Relaxed structures from a DFT study of these cases:
- N on O's site with added F near the interface of amorphous Al2O3 on amorphous InGaZnO4
- N on O's site near the interface of amorphous Al2O3 on amorphous InGaZnO4

They can include metastable forms and reference structures, such as a clean host or a free molecule. Learned potentials proposed many of the starting structures, and made any amorphous part.

A periodic cell (Al52FGa20In20NO157Zn20, charge +6), relaxed in r2SCAN:
271
Lattice="11 0 0 0 11 0 0 0 25.6374" pbc="T T T"
Ga 8.222 3.598 0.117
O 0.284 9.758 0.207
O 7.487 9.402 0.316
In 2.465 3.778 0.477
Zn 6.901 0.222 0.715
Zn 3.48 0.519 0.655
O 5.636 7.117 0.703
Ga 5.698 5.194 0.897
In 10.896 5.957 0.86
In 9.384 8.933 0.944
O 8.979 5.069 0.972
In 3.524 7.346 1.098
O 1.378 7.518 1.143
O 5.823 3.197 1.161
Zn 10.627 2.688 1.464
O 3.828 5.176 1.493
O 0.13 0.814 1.658
O 3.002 2.11 1.688
Zn 1.489 9.459 1.729
O 3.347 9.878 1.734
O 8.633 2.568 1.821
O 0.754 4.218 1.947
O 9.784 7.267 2.311
O 6.448 0.684 2.57
Ga 6.652 2.529 2.629
O 6.399 5.422 2.698
O 8.915 10.108 2.667
Zn 8.497 5.632 2.767
O 4.157 7.572 3.133
Ga 10.483 10.901 3.1
Zn 4.553 4.697 3.308
Ga 3.292 2.132 3.447
O 0.635 9.43 3.524
Zn 9.286 2.673 3.7
Ga 0.803 4.569 3.74
Ga 10.851 7.65 3.726
In 3.889 9.757 3.696
O 4.981 2.826 3.883
In 6.132 7.165 3.878
O 1.208 6.352 3.951
O 9.985 4.463 4.112
In 7.379 10.655 4.112
O 7.48 3.157 4.218
O 2 3.267 4.34
O 10.368 1.202 4.441
O 5.827 9.281 4.442
O 2.98 0.628 4.518
Zn 2.955 6.893 4.523
O 8.131 6.572 4.563
O 3.999 5.33 5.09
Zn 1.144 1.453 5.235
O 3.028 8.701 5.357
Ga 6.165 2.66 5.521
O 10.546 7.879 5.514
Zn 1.139 9.156 5.617
O 8.69 9.961 5.567
In 8.729 4.774 5.773
O 6.985 1.021 5.856
O 5.994 7.014 6.003
In 8.431 7.989 6.25
In 2.83 4.063 6.281
In 9.524 0.654 6.472
In 4.884 8.653 6.516
Zn 3.435 1.026 6.566
O 4.58 2.662 6.614
O 0.497 10.749 6.595
O 9.586 2.863 6.729
O 6.965 4.035 6.737
Zn 5.469 5.356 6.674
O 1.869 2.218 6.858
O 1.008 4.879 6.871
Zn 0.218 6.586 6.869
O 4.609 10.639 7.115
O 9.213 6.238 7.313
O 1.23 8.075 7.599
O 6.989 8.935 7.577
In 6.664 0.058 7.762
In 0.375 3.224 8.042
O 4.179 4.815 8.012
Ga 0.668 9.767 8.172
In 8.082 2.927 8.331
O 8.559 0.794 8.363
O 4.258 8.37 8.528
Ga 4.605 2.799 8.573
O 6.274 2.017 8.883
Ga 3.962 10.324 8.949
O 3.583 1.256 8.96
Zn 2.433 7.744 9.016
O 10.065 9.507 8.987
O 0.068 1.414 9.255
O 9.651 3.948 9.292
Zn 9.472 5.888 9.267
O 2.122 10.024 9.292
In 6.312 8.267 9.457
O 5.693 10.325 9.705
Zn 1.849 0.947 9.834
Ga 4.155 5.432 9.784
O 1.468 3.681 9.915
O 7.233 4.691 10.145
O 8.193 7.442 10.137
In 9.665 0.213 10.304
O 4.409 3.644 10.268
O 2.793 6.533 10.405
O 10.901 6.734 10.364
Ga 9.912 8.248 10.355
O 5.375 6.655 10.487
Zn 6.107 1.108 10.641
In 10.703 3.129 10.973
F 7.791 0.223 11.125
Ga 2.833 3.18 11.132
N 7.573 4.155 11.199
O 7.839 2.959 11.29
O 2.263 1.525 11.64
O 10.04 9.542 11.619
Ga 4.221 7.572 11.77
O 3.55 9.382 11.806
Zn 7.434 6.953 11.901
O 10.403 1.346 12.005
In 1.337 5.983 12.026
O 5.212 1.148 12.286
O 7.717 4.905 12.258
O 2.811 4.458 12.381
O 10.742 4.568 12.391
O 5.897 8.08 12.509
Zn 5.007 10.269 12.701
Ga 1.022 1.183 12.961
O 2.91 7.177 13.006
Ga 2.268 8.996 13.185
Ga 9.855 8.967 13.333
O 8.378 7.832 13.385
O 0.507 8.061 13.494
Ga 5.911 1.987 13.716
O 5.791 3.834 13.79
O 1.456 10.624 13.774
Zn 3.931 4.402 13.859
O 7.731 2.223 13.978
Al 7.656 4.057 14.13
Al 10.984 4.132 14.135
O 0.776 2.521 14.187
Ga 6.789 8.447 14.163
O 6.251 10.214 14.225
O 1.099 5.516 14.299
O 9.35 3.999 14.826
O 9.504 10.032 14.765
O 3.133 9.149 14.912
In 9.088 1.057 14.992
O 7.317 5.62 14.99
Al 0.626 7.08 14.991
O 3.988 5.781 15.297
O 5.216 1.483 15.392
O 5.59 7.621 15.4
O 2.993 3.452 15.602
Al 3.658 7.57 15.582
Al 1.953 10.363 15.56
Al 5.705 5.749 15.849
O 10.097 7.25 15.802
Al 6.06 10.974 15.815
Al 1.239 2.448 16.009
Al 2.218 5.104 15.972
Al 8.495 6.484 16.098
O 1.976 6.993 16.076
O 2.176 0.975 16.156
O 0.529 4.15 16.224
O 7.98 8.286 16.216
Al 9.73 9.01 16.317
O 0.518 9.534 16.267
O 7.701 0.263 16.377
O 10.413 1.858 16.387
Al 4.458 2.787 16.407
Al 9.729 3.574 16.692
O 5.637 4.123 16.696
O 5.412 9.766 16.888
Al 6.39 8.224 17.038
O 7.958 2.791 17.23
O 8.821 5.109 17.197
O 6.63 6.37 17.38
O 3.974 7.671 17.423
Al 7.162 4.316 17.623
O 2.684 10.149 17.579
O 2.469 5.138 17.764
Al 7.784 1.173 17.885
O 4.17 1.949 17.901
O 1.443 2.487 17.991
Al 4.117 9.325 17.971
Al 0.958 9.549 17.989
Al 2.546 1.016 18.086
Al 2.609 6.821 18.28
O 10.014 9.09 18.288
O 10.225 3.443 18.503
Al 1.096 4.244 18.547
O 1.283 7.959 18.6
O 6.359 0.535 18.703
Al 10.818 1.747 18.7
O 0.801 0.13 18.775
O 9.252 0.795 18.769
O 0.061 5.694 18.811
O 6.702 8.484 18.772
Al 9.39 5 19.186
Al 7.149 6.75 19.19
Al 10.637 7.37 19.231
O 7.365 4.726 19.331
O 8.892 6.811 19.291
Al 4.985 1.507 19.467
Al 9.394 10.236 19.587
O 4.494 9.332 19.703
O 3.272 0.823 19.844
O 3.354 6.699 19.911
Al 6.311 9.954 19.854
O 1.844 4.156 20.257
O 0.414 1.813 20.435
O 5.852 2.802 20.423
O 5.869 6.374 20.371
O 7.941 10.161 20.52
Al 0.93 0.094 20.682
Al 4.751 7.723 20.746
Al 6.058 4.606 20.773
O 2.051 9.694 20.842
O 5.495 0.347 20.943
O 9.684 4.654 20.899
Al 2.875 5.407 21.012
O 0.034 7.407 20.958
O 10.421 10.207 20.98
Al 3.702 10.458 20.983
Al 1.278 2.931 21.41
O 6.128 8.767 21.494
O 4.302 4.548 21.672
Al 1.624 8.068 21.71
Al 6.482 1.688 21.753
Al 10.981 5.7 21.768
O 3.545 8.13 22.03
O 1.74 6.187 22.113
Al 7.555 9.555 22.136
O 8.16 2.248 22.175
Al 8.803 4.076 22.339
O 7.126 4.788 22.255
O 0.921 0.358 22.515
O 2.627 2.38 22.499
O 0.36 3.873 22.539
Al 10.567 10.099 22.789
O 3.811 10.862 22.799
Al 4.061 3.319 22.931
O 9.024 8.971 22.937
O 7.044 0.058 23.098
O 5.514 2.295 23.144
O 9.731 5.836 23.063
O 0.748 8.75 23.224
Al 2.385 0.772 23.295
Al 6.548 5.719 23.64
Al 4.111 7.874 23.647
Al 8.471 1.377 23.722
O 4.996 6.406 23.724
Al 9.228 7.361 23.685
Al 5.323 10.797 23.749
O 9.89 0.339 24.14
O 9.241 3.448 24.117
Al 0.024 3.773 24.216
O 7.548 7.102 24.22
O 5.328 9.089 24.259
O 4 3.406 24.722
O 2.822 8.012 24.826
Al 1.032 8.289 24.931
O 2.072 0.486 24.973
Al 5.64 2.551 25.031
O 6.642 4.525 24.99
O 1.031 4.972 25.046
O 7.459 1.873 25.142
O 10.261 7.552 25.135
Al 6.491 8.153 25.202
O 5.175 0.724 25.298
O 0.402 2.431 25.307
Al 0.325 0.594 25.424

A periodic cell (Al52FGa20In20NO157Zn20, charge +6), relaxed in r2SCAN:
271
Lattice="11 0 0 0 11 0 0 0 25.6374" pbc="T T T"
Ga 8.225 3.6 0.11
O 0.285 9.762 0.218
O 7.484 9.399 0.344
In 2.475 3.801 0.472
Zn 3.471 0.52 0.641
Zn 6.886 0.218 0.725
O 5.636 7.12 0.698
Ga 5.716 5.207 0.903
In 10.906 5.963 0.866
O 8.995 5.059 0.986
In 9.389 8.938 0.961
In 3.538 7.356 1.102
O 5.842 3.207 1.171
O 1.39 7.522 1.155
Zn 10.642 2.708 1.46
O 3.848 5.186 1.511
O 0.146 0.832 1.657
O 3.016 2.122 1.667
Zn 1.514 9.471 1.717
O 3.374 9.877 1.727
O 8.649 2.564 1.831
O 0.779 4.231 1.958
O 9.811 7.271 2.337
O 6.474 0.684 2.599
Ga 6.697 2.533 2.625
O 6.437 5.458 2.708
O 8.955 10.114 2.695
Zn 8.515 5.65 2.774
O 4.212 7.595 3.145
Ga 10.523 10.922 3.105
Zn 4.602 4.722 3.318
Ga 3.356 2.158 3.41
O 0.676 9.447 3.52
Zn 9.334 2.687 3.707
Ga 0.858 4.593 3.749
Ga 10.894 7.659 3.741
In 3.97 9.759 3.673
O 5.032 2.85 3.879
In 6.173 7.171 3.935
O 1.268 6.375 3.954
O 10.043 4.471 4.133
In 7.441 10.676 4.141
O 7.53 3.184 4.209
O 2.068 3.285 4.332
O 3.043 0.64 4.472
O 10.433 1.221 4.455
Zn 3.007 6.933 4.549
O 5.886 9.306 4.484
O 8.189 6.604 4.593
O 4.093 5.39 5.104
Zn 1.2 1.515 5.235
O 3.103 8.751 5.378
Ga 6.262 2.708 5.531
O 10.646 7.92 5.542
Zn 1.209 9.229 5.547
O 8.775 9.991 5.591
In 8.817 4.823 5.793
O 7.092 1.066 5.89
O 6.07 7.066 6.066
In 2.929 4.089 6.245
In 8.505 8.021 6.292
Zn 3.557 1.034 6.402
In 9.606 0.665 6.516
O 4.655 2.681 6.575
In 4.963 8.711 6.567
O 0.576 10.749 6.614
O 7.059 4.081 6.746
O 9.659 2.841 6.751
O 1.081 4.884 6.767
Zn 5.577 5.418 6.775
O 2.006 2.213 6.861
Zn 0.323 6.613 6.884
O 4.675 10.715 7.152
O 9.326 6.271 7.323
O 7.087 9.027 7.611
O 1.394 8.014 7.682
In 6.741 0.136 7.793
In 0.486 3.268 7.996
O 4.256 4.792 8.055
Ga 0.835 9.723 8.152
In 8.189 2.993 8.371
O 8.644 0.817 8.494
Ga 4.657 2.902 8.515
O 4.374 8.473 8.6
O 6.341 2.116 8.808
Ga 4.077 10.368 8.973
Zn 2.596 7.705 9.097
O 10.27 9.518 9.056
O 3.822 1.329 9.209
O 0.195 1.487 9.23
O 9.816 4.016 9.254
Zn 9.521 5.935 9.327
O 2.239 10.13 9.264
In 6.462 8.382 9.534
O 5.849 10.457 9.743
Zn 1.967 0.997 9.833
O 1.609 3.751 9.831
Ga 4.524 5.459 9.857
O 6.006 6.457 9.978
O 8.41 7.413 10.139
In 9.817 0.236 10.246
O 7.482 4.45 10.171
O 4.558 3.649 10.34
O 0.146 6.818 10.429
Ga 10.043 8.265 10.434
Zn 5.689 1.379 10.515
O 3.209 6.612 10.514
In 10.871 3.135 10.911
Ga 2.901 3.269 11.11
N 7.707 3.897 11.256
O 7.882 2.684 11.351
O 2.22 1.638 11.647
O 9.739 9.607 11.641
Zn 7.237 6.715 11.714
O 10.409 1.351 11.928
Ga 4.133 7.581 11.914
O 3.373 9.397 11.854
In 1.297 6.002 12.117
O 5.847 8.384 12.094
O 5.239 1.135 12.275
O 7.797 4.668 12.288
O 2.705 4.452 12.427
O 10.697 4.524 12.354
F 5.183 5.974 12.419
Zn 4.946 10.272 12.566
Ga 1.007 1.208 12.973
O 2.803 7.224 13.157
Ga 2.142 9.037 13.237
O 8.18 7.71 13.259
Ga 9.655 8.874 13.334
O 0.36 8.05 13.465
Zn 4.119 4.659 13.628
Ga 5.891 1.916 13.764
O 5.796 3.741 13.845
O 1.347 10.648 13.816
O 7.716 2.127 14.028
Ga 6.617 8.41 13.951
Al 10.912 4.094 14.106
O 0.693 2.496 14.213
Al 7.625 3.972 14.176
O 6.173 10.18 14.17
O 0.992 5.489 14.289
O 9.313 3.95 14.848
O 9.399 9.95 14.768
O 3.049 9.164 14.943
O 7.271 5.549 15.008
Al 0.554 7.056 14.977
In 9.08 0.992 15.064
O 3.936 5.733 15.292
O 5.534 7.591 15.276
O 5.152 1.418 15.405
Al 3.577 7.543 15.524
Al 1.881 10.357 15.605
O 2.891 3.397 15.68
Al 5.652 5.697 15.846
O 10.031 7.208 15.78
Al 6.015 10.911 15.785
Al 1.227 2.457 16.041
Al 2.193 5.063 15.965
O 1.917 6.961 16.041
Al 8.429 6.447 16.101
O 2.116 0.956 16.195
O 0.48 4.145 16.277
O 7.95 8.228 16.274
Al 9.662 8.955 16.337
O 0.438 9.522 16.288
O 7.645 0.201 16.39
O 10.386 1.832 16.435
Al 4.383 2.748 16.402
Al 9.694 3.555 16.709
O 5.577 4.077 16.705
O 5.358 9.719 16.855
Al 6.338 8.193 17.003
O 7.907 2.743 17.226
O 8.753 5.077 17.209
O 6.534 6.352 17.36
O 3.928 7.645 17.377
Al 7.105 4.259 17.621
O 2.629 10.121 17.601
O 2.428 5.134 17.765
Al 7.725 1.129 17.889
O 4.124 1.911 17.913
O 1.396 2.469 18.028
Al 4.072 9.293 17.955
Al 0.904 9.522 18.01
Al 2.497 0.996 18.107
Al 2.579 6.806 18.272
O 9.975 9.052 18.319
O 10.16 3.421 18.522
Al 1.047 4.236 18.527
O 1.241 7.926 18.596
O 6.303 0.496 18.71
Al 10.766 1.729 18.704
O 0.746 0.106 18.792
O 9.199 0.767 18.774
O 0.002 5.672 18.82
O 6.631 8.457 18.756
Al 9.333 4.978 19.193
Al 7.09 6.731 19.169
Al 10.584 7.347 19.235
O 7.305 4.698 19.323
O 8.832 6.785 19.295
Al 4.936 1.478 19.476
Al 9.361 10.216 19.598
O 4.447 9.314 19.695
Al 6.268 9.925 19.847
O 3.221 0.803 19.872
O 3.327 6.691 19.903
O 1.809 4.149 20.248
O 0.368 1.799 20.449
O 5.813 2.777 20.428
O 5.834 6.356 20.376
O 7.9 10.124 20.514
Al 0.892 0.085 20.69
Al 4.717 7.706 20.739
Al 6.022 4.588 20.77
O 2.003 9.672 20.847
O 9.636 4.644 20.912
O 5.46 0.322 20.956
Al 2.843 5.394 20.998
O 10.988 7.395 20.961
O 10.378 10.206 20.999
Al 3.661 10.424 20.992
Al 1.253 2.923 21.399
O 6.09 8.746 21.498
Al 6.453 1.668 21.747
O 4.271 4.535 21.67
Al 1.586 8.051 21.707
Al 10.95 5.686 21.762
O 3.518 8.13 22.028
O 1.714 6.183 22.1
Al 7.524 9.53 22.133
O 8.13 2.23 22.183
Al 8.764 4.051 22.342
O 7.092 4.771 22.258
O 0.895 0.342 22.528
O 2.603 2.373 22.502
O 0.349 3.873 22.532
Al 10.54 10.087 22.799
O 3.782 10.845 22.81
Al 4.042 3.305 22.927
O 8.996 8.964 22.948
O 7.03 0.042 23.103
O 5.491 2.269 23.149
O 9.729 5.833 23.082
O 0.718 8.734 23.23
Al 2.361 0.766 23.293
Al 6.532 5.722 23.635
Al 4.102 7.882 23.64
Al 8.438 1.342 23.72
O 4.98 6.41 23.724
Al 9.224 7.358 23.694
Al 5.304 10.802 23.745
O 9.227 3.456 24.113
O 9.867 0.327 24.155
Al 0.009 3.788 24.207
O 7.539 7.099 24.224
O 5.323 9.094 24.263
O 4.003 3.413 24.721
O 2.818 8.023 24.83
Al 1.028 8.292 24.934
O 2.057 0.493 24.976
Al 5.638 2.554 25.034
O 6.643 4.53 24.992
O 1.03 4.975 25.047
O 7.452 1.871 25.149
O 10.252 7.555 25.155
Al 6.49 8.16 25.202
O 5.173 0.723 25.306
O 0.381 2.44 25.298
Al 0.31 0.603 25.42

A periodic cell (Al52FGa20In20NO157Zn20, charge +6), relaxed in r2SCAN:
271
Lattice="11 0 0 0 11 0 0 0 25.6374" pbc="T T T"
Ga 8.287 3.546 0.18
O 0.294 9.734 0.192
O 7.523 9.399 0.306
In 2.508 3.788 0.441
Zn 3.524 0.496 0.648
Zn 6.966 0.232 0.671
O 5.684 7.12 0.747
Ga 5.744 5.189 0.904
In 10.897 5.943 0.873
In 9.412 8.923 0.942
O 8.961 5.084 1
O 5.85 3.168 1.141
In 3.543 7.34 1.094
O 1.392 7.506 1.151
Zn 10.811 2.623 1.462
O 3.861 5.17 1.462
O 0.321 0.745 1.685
O 3.027 2.112 1.658
O 8.883 2.455 1.663
Zn 1.488 9.466 1.735
O 3.36 9.844 1.708
O 0.814 4.222 1.954
O 9.785 7.271 2.318
O 6.362 0.567 2.533
O 8.942 10.161 2.627
Ga 6.313 2.397 2.678
O 6.381 5.372 2.727
Zn 8.499 5.621 2.789
O 4.156 7.539 3.133
Ga 10.527 10.904 3.108
Zn 4.506 4.697 3.29
Ga 3.146 2.108 3.432
Zn 9.21 2.634 3.55
O 0.638 9.399 3.536
Ga 0.754 4.536 3.748
Ga 10.855 7.638 3.734
In 3.89 9.716 3.665
O 4.848 2.79 3.883
In 6.141 7.14 3.855
O 1.186 6.308 3.972
O 7.389 2.932 4.096
O 9.932 4.398 4.098
In 7.396 10.617 4.069
O 10.321 1.217 4.417
O 1.892 3.196 4.391
O 5.83 9.263 4.434
O 2.935 0.574 4.475
Zn 2.932 6.88 4.511
O 8.133 6.524 4.57
O 3.949 5.294 5.063
O 3.031 8.684 5.345
Zn 1.065 1.416 5.355
Ga 6.208 2.598 5.538
O 10.523 7.804 5.519
O 8.685 9.908 5.531
Zn 1.12 9.093 5.682
In 8.827 4.758 5.824
O 7.047 0.966 5.929
O 5.99 6.989 5.972
In 8.434 7.953 6.241
In 2.773 4.07 6.282
In 9.437 0.636 6.423
Zn 3.487 0.952 6.366
O 4.576 2.59 6.548
In 4.888 8.632 6.477
O 0.448 10.758 6.49
O 6.997 3.998 6.635
Zn 5.484 5.313 6.596
O 9.594 2.784 6.777
O 1.967 2.183 6.945
O 0.94 4.824 6.938
Zn 0.239 6.596 6.962
O 4.589 10.615 7.137
O 9.197 6.225 7.343
O 1.146 8.206 7.58
O 6.984 8.886 7.582
In 6.66 0.001 7.832
O 4.186 4.791 7.904
In 0.389 3.088 8.123
Ga 0.633 9.993 8.218
In 8.034 2.911 8.335
O 8.557 0.778 8.473
Ga 4.521 2.746 8.46
O 4.247 8.299 8.476
O 6.184 1.958 8.801
Ga 3.974 10.193 8.941
O 0.304 0.895 8.977
Zn 2.351 7.779 8.994
O 10.016 9.437 8.975
O 3.749 1.113 9.241
O 9.681 3.93 9.221
Zn 9.381 5.855 9.285
In 6.268 8.123 9.425
O 2.161 9.891 9.361
O 7.057 4.472 9.71
Ga 3.991 5.408 9.687
O 5.747 10.226 9.742
Zn 1.938 0.832 10.004
O 1.159 3.371 10.087
O 4.084 3.583 10.075
O 2.429 6.255 10.068
In 9.73 0.216 10.206
O 8.098 7.334 10.184
Ga 9.787 8.246 10.361
Zn 5.442 1.112 10.508
O 5.144 6.651 10.466
O 10.727 6.715 10.48
N 6.995 3.711 10.741
O 7.865 2.76 10.836
In 10.27 3.326 11.138
Ga 2.655 3.175 11.171
O 6.131 3.84 11.556
O 9.75 9.609 11.602
O 2.361 1.465 11.765
O 10.388 1.374 11.868
In 1.31 5.998 11.935
Ga 4.373 7.605 11.897
O 3.718 9.428 11.911
Zn 7.627 6.837 12.051
O 5.321 1.193 12.351
O 2.831 4.495 12.357
O 10.797 4.635 12.527
F 8.111 4.994 12.598
O 6.015 7.776 12.667
O 2.83 7.219 12.781
Zn 4.98 10.398 12.914
Ga 0.989 1.219 12.955
Ga 2.283 9.017 13.156
Ga 9.879 9.062 13.36
O 8.474 7.88 13.469
O 0.511 8.137 13.511
Ga 5.999 2.155 13.719
O 1.451 10.642 13.746
Zn 3.935 4.449 13.849
O 7.829 2.344 13.88
O 5.826 3.971 14.061
O 0.729 2.521 14.202
Al 7.766 4.202 14.154
Ga 6.864 8.411 14.244
Al 0.05 4.206 14.262
O 6.309 10.182 14.267
O 1.176 5.595 14.352
O 9.547 10.145 14.786
O 9.406 4.018 14.931
O 3.161 9.154 14.876
In 9.116 1.182 15.029
Al 0.659 7.159 15.028
O 7.4 5.708 15.091
O 4.002 5.847 15.289
O 5.294 1.529 15.365
O 5.618 7.644 15.479
Al 1.98 10.387 15.537
O 3.036 3.491 15.595
Al 3.706 7.623 15.664
Al 6.11 0.012 15.829
Al 5.743 5.75 15.837
O 10.133 7.31 15.863
Al 1.286 2.471 16.029
Al 2.265 5.162 15.978
O 2.219 0.997 16.128
O 2.013 7.068 16.129
O 0.582 4.172 16.211
Al 8.535 6.554 16.218
O 8.004 8.366 16.243
Al 9.758 9.083 16.331
O 0.56 9.561 16.257
O 7.74 0.346 16.382
Al 4.52 2.834 16.395
O 10.462 1.887 16.463
Al 9.771 3.615 16.749
O 5.648 4.19 16.791
O 5.448 9.812 16.911
Al 6.419 8.257 17.084
O 7.996 2.852 17.268
O 8.892 5.154 17.276
O 6.716 6.413 17.427
O 4.018 7.714 17.48
O 2.723 10.176 17.561
Al 7.2 4.384 17.668
O 2.505 5.175 17.771
Al 7.826 1.227 17.911
O 4.229 1.957 17.873
O 1.51 2.519 17.985
Al 4.155 9.376 18.003
Al 0.993 9.583 17.982
Al 2.601 1.041 18.075
Al 2.63 6.857 18.304
O 10.048 9.147 18.283
O 10.304 3.482 18.532
Al 1.153 4.272 18.58
O 1.318 8.012 18.632
O 6.41 0.564 18.713
Al 10.869 1.769 18.686
O 0.852 0.16 18.768
O 9.291 0.837 18.791
O 0.125 5.734 18.839
O 6.746 8.524 18.808
Al 9.447 5.043 19.208
Al 7.201 6.791 19.237
O 8.947 6.863 19.326
Al 10.69 7.407 19.266
O 7.42 4.771 19.378
Al 5.036 1.542 19.459
Al 9.428 10.273 19.596
O 4.533 9.363 19.726
O 3.325 0.852 19.824
O 3.381 6.724 19.93
Al 6.352 9.99 19.882
O 1.899 4.169 20.274
O 0.465 1.828 20.428
O 5.903 2.829 20.421
O 5.907 6.405 20.4
O 7.983 10.197 20.542
Al 0.969 0.109 20.684
Al 6.105 4.631 20.792
Al 4.787 7.752 20.762
O 5.534 0.381 20.941
O 9.737 4.678 20.912
O 2.106 9.721 20.857
Al 2.919 5.428 21.031
O 0.085 7.422 20.991
O 10.468 10.211 20.978
Al 3.75 10.505 20.981
Al 1.322 2.938 21.417
O 6.164 8.799 21.512
O 4.348 4.568 21.68
Al 1.675 8.085 21.732
Al 6.537 1.704 21.756
Al 0.027 5.711 21.794
O 1.782 6.19 22.14
O 3.583 8.12 22.053
O 8.214 2.268 22.174
Al 7.599 9.576 22.154
O 7.17 4.8 22.276
Al 8.854 4.099 22.354
O 0.956 0.377 22.514
O 2.673 2.378 22.495
O 0.398 3.872 22.548
Al 10.609 10.104 22.795
O 3.861 10.873 22.79
Al 4.104 3.325 22.92
O 9.066 8.97 22.942
O 7.075 0.069 23.098
O 5.565 2.323 23.131
O 9.752 5.823 23.077
O 0.793 8.764 23.235
Al 2.429 0.767 23.293
Al 8.549 1.431 23.734
Al 6.587 5.705 23.672
Al 9.253 7.356 23.691
Al 4.144 7.859 23.667
Al 5.364 10.784 23.748
O 5.034 6.396 23.776
O 9.939 0.348 24.144
O 9.296 3.401 24.143
Al 0.076 3.737 24.224
O 7.578 7.101 24.232
O 5.351 9.081 24.277
O 4.041 3.409 24.705
O 2.843 7.983 24.829
Al 1.056 8.269 24.939
O 2.131 0.407 24.958
Al 5.686 2.553 25.005
O 6.689 4.506 25.012
O 7.482 1.863 25.129
O 1.037 4.966 25.054
O 10.289 7.531 25.134
Al 6.518 8.146 25.217
O 5.203 0.728 25.28
O 0.537 2.395 25.279
Al 0.397 0.557 25.418
